[optB88-vdW//rev-vdW-DF2] CH3CHC adsorbed on Mo/N-terminated β-Mo2N(001) (remark: the same calculation in rev-vdW-DF2 missed its lab check): E_f (vs. CH₄(g), H₂(g)) = 1.77 eV
[HISS] Cl at an interstitial site in amorphous In-Ga-Zn oxide (In:Ga:Zn = 1:1:2 at. ratio), at a site where it rests at charge -1 as a chloride ion, with Cl bonded to Zn at 2.37 Å, In at 2.68 Å, Fermi level at the conduction band minimum, against ½Cl2 (remark: a learned potential made the glass; not checked against measurements; one site in one model): E_f (q = -1) = -2.09 eV
[optB88-vdW//rev-vdW-DF2] Ir(211) with adsorbed Ir(CH₂CCH₂)(CO)₃ (remark: the same calculation in rev-vdW-DF2 missed its lab check; some starts fell apart, so it may be short-lived): energy of formation from Ir(s), CH₄(g), H₂O(g) and H₂(g) = 5.16 eV
[HSE06] N-doped amorphous In-Zn-O (one N_O, In:Zn = 1:1), at an O site originally bonded to Zn at 1.96 Å, In at 2.09 Å, In at 2.14 Å, Zn at 2.22 Å, Fermi level at the conduction band minimum, against ½N2 and ½O2 (remark: a learned potential made the glass; not checked against measurements, and a related check on crystals missed; one site in one model; includes a lasting rearrangement of the glass): E_f (q = +1) = 4.83 eV